Calculated properties

single Cu adatom on one pseudomorphic layer of Pt grown on Ru(0001) by r2SCAN+rVV10 (remark: this method missed its lab check on metal adatoms; the added element's arrangement is assumed) => energy of adsorption from the free atom (negative for stable adsorption) -3.377 eV
single Ru adatom on the Ta(110) surface whose outermost layer is one-quarter In by r2SCAN+rVV10 (remark: this method missed its lab check on metal adatoms; the added element's arrangement is assumed) => energy of adsorption from the free atom (negative for stable adsorption) -6.403 eV
a single Ru adatom on Cu(111) under 3% of biaxial tension by DFT (PBEsol) (remark: the same calculation in r2SCAN+rVV10 missed its lab check on metal adatoms) => energy of adsorption from the free atom (negative for stable adsorption) -3.884 eV
a single Ru adatom on Co(0001) with Ir in a quarter of its top layer by r2SCAN+rVV10 (remark: this method missed its lab check on metal adatoms; the added element's arrangement is assumed) => energy of adsorption from the free atom (negative for stable adsorption) -4.905 eV
single W atom adsorbed on a pseudomorphic Pd single layer on W(110) by r2SCAN+rVV10 (remark: this method missed its lab check on metal adatoms; the added element's arrangement is assumed) => energy of adsorption from the free atom (negative for stable adsorption) -3.929 eV
Al adatom on Mo(100) by DFT (PBEsol) (remark: the same calculation in r2SCAN+rVV10 missed its lab check on metal adatoms) => energy of adsorption from the free atom (negative for stable adsorption) -5.109 eV